Crystal & Space group & Case & Functional & Remark & Formation energy E_f [eV] \\
\hline
CdHg3S2Te2 & Amm2, orthorhombic & neutral Hg on the Cd site, 32-atom simulation cell, with respect to the elemental phases & PBEsol & - & 0.65 \\
MnWO4 & Cmcm & neutral H interstitial, 36-atom cell, from the pure elements & HSE06 & not the ground state & 1.27 \\
Ag-Cu-In compound Ag12CuIn3 & P4/mmm, tetragonal & neutral Ag vacancy defect (site 4 of 5), 32-atom simulation cell, with respect to the elemental phases & PBEsol & - & 0.82 \\
Ti-Au-In compound Ti5AuIn4 & P4/mmm, tetragonal & neutral In vacancy defect (site 1 of 2), 40-atom simulation cell, with respect to the elemental phases & SevenNet-l3i5 (machine-learned potential) & - & 2.04 \\
hafnium antimonide Hf5Sb3 & Fmmm, orthorhombic & neutral Hf vacancy defect (11-fold site), Hf-rich limit, 32-atom supercell & rev-vdW-DF2 & doubtful: it includes the strain energy of another functional's geometry & 2.12 \\
ScRuGa & P-62m & neutral Sc-on-Ru antisite, 27-atom cell, from the pure elements & rMS-RPBEl & doubtful: it includes the strain energy of another functional's geometry & 1.11 \\
TiSn4S9Se & P1 & neutral Sn-on-S antisite (site 9 of 9), 30-atom cell, from the pure elements & optB86b-vdW & doubtful: it includes the strain energy of another functional's geometry & 1.30 \\
Sc3HfSn2C2 & P3m1 & neutral C vacancy (next to 3 Hf and 3 Sc), 32-atom cell, from the pure elements & r2SCAN & - & 3.16 \\
scandium vanadium boride ScV2B6 & P6/mmm, hexagonal & neutral vanadium vacancy defect, 27-atom simulation cell, with respect to the elemental phases & r2SCAN & - & 3.76 \\
Ca2AsI & R-3m, rhombohedral & neutral F interstitial, 28-atom simulation cell, with respect to the elemental phases & r2SCAN & - & -2.97 \\
La-Pd-Ag compound LaPd4Ag2 & I4/mmm, tetragonal & neutral La vacancy defect, 28-atom simulation cell, with respect to the elemental phases & PBEsol & - & 5.33 \\
calcium platinum silicide CaPt3Si & I4mm, tetragonal & neutral O interstitial, 25-atom simulation cell, with respect to the elemental phases & PBEsol & - & -1.07 \\
MnTe2S6 & C2/m & neutral Mn-on-Te antisite, 27-atom cell, from the pure elements & PET-OMat-S (machine-learned potential) & doubtful: it includes the strain energy of another functional's geometry & -1.79 \\
Rh-Cu compound RhCu4 & I4/m, tetragonal & neutral Rh vacancy defect, Rh-rich limit, 30-atom supercell & HSE06 & doubtful: it includes the strain energy of another functional's geometry & 0.61 \\
Sn5Ge6Si5 & P3m1 & neutral Sn vacancy (next to 3 Ge and 1 Si), 64-atom cell, from the pure elements & r2SCAN+D3(BJ) & - & 2.39 \\
magnesium zinc oxide MgZnO2 & Pmc21, orthorhombic & neutral Mg vacancy defect (site 1 of 2), 32-atom simulation cell, with respect to the elemental phases & PBEsol & - & 8.33 \\